Calculated properties

| formula | case | method | zero-point vibrational energy [eV] |
|---|---|---|---|
| gaseous LaCl2(NEtMe)⁻ | doublet, anion of: dichloro(ethylmethylamido)lanthanum | ωB97X-D3(BJ) | 3.011 |
| gaseous SnH3(NEt2) | name: (diethylamido)trihydridotin | ωB97X-D3(BJ) | 4.360 |